Computed values

We ran GGA-PBE on a neutral Ge vacancy (site 7 of 7) in Ge7Si5 (space group Cm) (36-atom cell, Ge-rich) and found that its formation energy E_f is 3.3 eV.

When ordered In0.5Ga0.5Se (space group P-3m1, trigonal) is calculated with DFT-LDA (remark: doubtful: the gap is so narrow that the bands may be inverted), the effective mass of electrons is 0.06 m_0.

When an aluminum substitutional on gallium (Al_Ga) (site 1 of 4) in ordered GaSe0.75S0.25 (space group P3m1, trigonal) (1 in 16) is calculated with HSE06@PBE, the calculated maximum gap around the Fermi energy is 1.750 eV and the calculated energy separation between the highest filled and lowest empty states is 1.750 eV.

We ran GFN1-xTB (tight binding) on ordered Si0.625Ge0.375 (space group P-43m, cubic) and found that its V/N is 23 Å3/atom.

When a neutral Al-on-In antisite in InGaAl2O6 (space group R3) (40-atom cell, from the pure elements) is calculated with r2SCAN+rVV10 (remark: doubtful: it includes the strain energy of another functional's geometry), the formation energy E_f is -3.3 eV.

When an antimony substitutional on zirconium (Sb_Zr) in t-ZrO2 (1 in 8) is calculated with GGA-PBEsol (remark: doubtful: it includes the strain energy of another functional's geometry), the ΔE_sub is 7.4 eV.

When a (100) slab of ordered Si0.5Ge0.5O2 (space group P-421m, tetragonal) (6.5 Å film) is calculated with r2SCAN meta-GGA, the conduction band minimum below the vacuum level is 5.4 eV.

When the (100) surface of matlockite-type SrFCl (space group P4/nmm) (6.2 Å film) is calculated with MACE-MPA-0 (machine-learned potential), the surface energy is 0.5 J m-2.

We ran r2SCAN meta-GGA on a molybdenum substitutional (Mo_Re) in hexagonal close-packed Re (1 in 36) and found that its D(E) averaged from about 0.4 eV below to about 0.4 eV above E_F is 0.810 states/eV per atom.

When O8 Si2 Sn1 Ti1 (space group P3m1, trigonal) is calculated with WC, the effective mass of electrons is 1.01 m_0.

When a (11-20) slab of Co1 Fe3 Ni1 Pt1 (space group P3m1, trigonal) (7.9 Å film) is calculated with DFT-LDA, the D(E) averaged from about 0.2 eV below to about 0.2 eV above E_F is 1.038 states/eV per atom, the spin polarization P close to the Fermi level is -43.41 % and the maximum site-projected spin moment is 2.701 Bohr magnetons.

We ran HSE06 hybrid DFT on a sheet of GeSb2Te4 (space group R3m) (1 layer) (remark: doubtful) and found that its conduction band minimum below the vacuum level is 4.2 eV.